Simulation summary

[r²SCAN+rVV10] CsCdInTe3 [C2/c, #15]: cell parameter a = 12.591 angstrom, lattice parameter b = 12.591 angstrom, cell length c = 24.510 angstrom, angle between the a and c axes = 97.37 degrees
[HSE06] lacunar spinel GaNb4S8: Nb spin magnetic moment m_s = 0.00 Bohr magnetons